compound; symmetry; system; theory; remark; result
gas-phase reaction between AlF₃ and SiHCl yielding the insertion product Al(SiHClF)F₂; -; -; PBE0-D3(BJ)//ωB97X-D3(BJ); the same calculation in ωB97M-V missed its lab check on activation energies; ΔH‡(298 K) relative to separated reactants on the singlet surface -84.9 kJ/mol
otherwise hydrogen-covered silicon (110) face; -; band of the Si-H stretch of SiH bonded to three Si (2 modes per cell) beside the reacting site before the step PH3(g) → PH2* + H* (at two bonded surface atoms (bare Si and bare Si)), lateral cell size 1.3 nm²; rev-vdW-DF2; not checked against measurements; IR intensity per cell from the dynamic dipole normal to the surface 20 km/mol
vapor-phase ligand metathesis of WH₃(O)Cl with SiH₄ giving WH₄(O) and SiH₃Cl; -; -; PBE0-D3(BJ)//ωB97X-D3(BJ); "not checked against measurements; the saddle lies below the separated products"; ΔH‡(298 K) relative to separated reactants on the singlet surface 58.3 kJ/mol
clean Cu₂O(111) slab; -; "surface Cu atom (bonded to O, and to Cl of the adsorbate; 0.8 Å below the adsorbate-free surface's top heavy atom; one of 2 alike) beside reacted Si2Cl6 (split into Cl4Si2 (on Cu and O) and 2 × Cl (on Cu)), areal coverage of 0.81 per square nanometer"; r²SCAN on r²SCAN+rVV10 geometries; "another termination may be more stable; the surface is metastable, as it has a lower form; other products may be lower"; "ground-state Bader charge of Cu 0.51 e; net Bader charge of the core-ionized copper atom, core-hole charge included 1.07 e; full span of initial-state Cu 2p3/2 XPS shifts within the set of like atoms (highest − lowest) 0.42 eV"
rutile TiO₂; No. 136; substitutional Re impurity at the Ti site (ReTi), charge 0, spin 3/2, about D2h symmetry, nucleus: Ti with 6 O at 1.92 to 2.00 Å, 2.99 Å from the atom with the most spin, mean of 2 alike; PBEsol on HSE06 geometries; "hardly checked against measurements for such a metal; much of the isotropic part may be the PAW potential's error; the orbital term is left out, and may be large"; isotropic part of the ⁴⁷Ti hyperfine tensor -2.52 MHz
alpha-quartz GeO₂; No. 152; complex formed by a substitutional P impurity at the Ge site and a Ge monovacancy (PGe–VGe), charge -1, C1 symmetry, local vibrational mode: the 5th highest of 6 found about its light atoms, in a phonon gap; r2SCAN; "further local modes may be missing; may lie within the host's longitudinal optical band"; "mode kinetic energy fraction on O at 1.60 Å from the defect's P 0.37; mode kinetic energy fraction on O at 1.59 Å from the defect's P 0.17; mode kinetic energy fraction on the defect P 0.14; mode kinetic energy fraction on O at 1.46 Å from the defect's P 0.11; fraction of the mode's kinetic energy on a nearby Ge atom 0.04; mode kinetic energy fraction on O at 1.56 Å from the defect's P 0.04"
titanium boride TiB₂; No. 191; vacancy-mediated Li diffusion, occupying the Ti lattice site, associated with a missing Ti atom; r2SCAN; -; "Bader charge of Li in the lowest-energy configuration 0.87 e; m_Li, lowest-energy state 0 μ_B; defect-induced volume change upon relaxation, lowest-energy state -1.7 Å^3; shortest Li–B interatomic distance in the most stable configuration 2.36 angstrom; shortest Li–Ti interatomic distance in the most stable configuration 3.01 angstrom"
CH3NCH2 adsorbed on Si-terminated TaSi2(10-12) precovered with 11.8 Si per nm²; -; 1.53 nm² cell; optB88-vdW//rev-vdW-DF2; the same calculation in rev-vdW-DF2 missed its lab check on clean surfaces; "adsorbate binding energy (negative = attractive) -2.02 eV; change in adsorption energy relative to the clean surface (positive = weaker binding) -0.08 eV"